{"compound": "NbBaFrS4", "space_group": "P21/m, monoclinic", "method": "r2SCAN+rVV10", "Nb–S nearest-neighbor distance [Å]": 2.26, "Ba–S nearest-neighbor distance [Å]": 3.18, "Fr–S nearest-neighbor distance [Å]": 3.58}
{"compound": "Y2H4Se", "space_group": "R-3m", "method": "r²SCAN", "Y–H nearest-neighbor distance [Å]": 2.18, "Y–Se nearest-neighbor distance [Å]": 2.94}
{"compound": "Na2LiVS4", "space_group": "Pmn21", "method": "r²SCAN", "V–S nearest-neighbor distance [Å]": 2.14, "Li–S nearest-neighbor distance [Å]": 2.43, "Na–S nearest-neighbor distance [Å]": 2.84}
{"compound": "Ni4CuAl5", "space_group": "P4/mmm", "method": "r²SCAN", "Ni–Al nearest-neighbor distance [Å]": 2.46, "Cu–Al nearest-neighbor distance [Å]": 2.56}
{"compound": "GaNaCs2P2", "space_group": "Ibam, orthorhombic", "method": "r2SCAN+rVV10", "Ga–P nearest-neighbor distance [Å]": 2.45, "Na–P nearest-neighbor distance [Å]": 2.89, "Cs–P nearest-neighbor distance [Å]": 3.46}
{"compound": "ZnNiTi2", "space_group": "Pmma, orthorhombic", "method": "r²SCAN", "Ti–Ni nearest-neighbor distance [Å]": 2.55, "Ti–Zn nearest-neighbor distance [Å]": 2.70}
{"compound": "RhLa2Te", "space_group": "R-3m, rhombohedral", "method": "r2SCAN+rVV10", "La–Rh nearest-neighbor distance [Å]": 2.93, "La–Te nearest-neighbor distance [Å]": 3.30}
{"compound": "AlLa5Si2", "space_group": "I4/mcm, tetragonal", "method": "r²SCAN", "nearest-neighbour Si–Si distance [Å]": 2.53, "La–Si nearest-neighbor distance [Å]": 3.17, "La–Al nearest-neighbor distance [Å]": 3.34}
{"compound": "Ba6N3Br2Cl", "space_group": "P-3m1, trigonal", "method": "r2SCAN+rVV10", "Ba–N nearest-neighbor distance [Å]": 2.78, "Ba–Cl nearest-neighbor distance [Å]": 3.31, "Ba–Br nearest-neighbor distance [Å]": 3.43}
{"compound": "Pd5Ca2Sb2", "space_group": "P4/mmm, tetragonal", "method": "r²SCAN", "Pd–Sb nearest-neighbor distance [Å]": 2.58, "Ca–Pd nearest-neighbor distance [Å]": 2.89, "nearest-neighbour Pd–Pd distance [Å]": 2.89}
{"compound": "Mg4Pt2GaGe", "space_group": "P-6m2", "method": "r²SCAN", "Pt–Ga nearest-neighbor distance [Å]": 2.52, "Pt–Ge nearest-neighbor distance [Å]": 2.52, "nearest-neighbour Mg–Mg distance [Å]": 2.80, "Mg–Pt nearest-neighbor distance [Å]": 2.82}
{"compound": "Nb10Ge6C", "space_group": "P-31m, trigonal", "method": "r²SCAN", "Nb–C nearest-neighbor distance [Å]": 2.24, "nearest-neighbour Nb–Nb distance [Å]": 2.65, "Nb–Ge nearest-neighbor distance [Å]": 2.67}